First-principles data

## amorphous SiOCN containing 11 atomic percent hydrogen (modeled as Si$_{40}$O$_{40}$N$_{18}$C$_{10}$H$_{14}$), reaction Si-C + HCl → Si-Cl + H-C of one molecule with one Si-C bond, TS for breaking one 1.98 Å Si-C bond singled out for low TS energy, attacked Si center bearing 3 O and 1 C, outgoing C attached to 2 H and 2 Si with its other bonds 101°, 102° and 140° from the one that breaks
r2SCAN+rVV10 results
remark: the glass is a bond-switching model; a higher saddle may lie on the way
imag. freq. (rest of host fixed): 171 cm⁻¹
d(Si–C) between the attacked and leaving atoms: 3.85 Å
r(Si_attacked–Cl_molecule): 4.19 Å
Cl(molecule)–H(transferred) distance: 3.23 Å
C(leaving)–H(transferred) distance: 1.09 Å